First-principles data

We ran DFT (r2SCAN) on AlTiV (C2/m, no. 12) (remark: metallic, and in good metals electrons carry most of the heat) and found that its Pugh's ratio B/G is 1.69, its longitudinal wave velocity is 6.96 km s⁻¹, its transverse speed of sound is 4.00 km s⁻¹, its average speed of sound is 4.44 km s⁻¹, its T_Debye is 528 K and its minimum phonon thermal conductivity is 1.3 W/mK.
When B2 RhY is calculated with DFT (r2SCAN), the number of 4d electrons per yttrium atom in filled states is 2.0, the yttrium 4d band centre (filled states only, Fermi level at zero) is -2.55 eV, the number of 4d electrons per rhodium atom in filled states is 8.4 and the rhodium 4d band centre (filled states only, Fermi level at zero) is -2.47 eV.